Compound & Symmetry & Case & Theory & Result \\
\hline
Ga₂SrZn (001) surface & #63 & 13.4 Å slab & DFT (r2SCAN) & computed band gap 0.0 eV \\
ordered Mg₀.₅Zn₀.₅Se (110) surface & #122 & 6.2 Å slab & DFT (PBEsol) & ionization potential 5.9 eV \\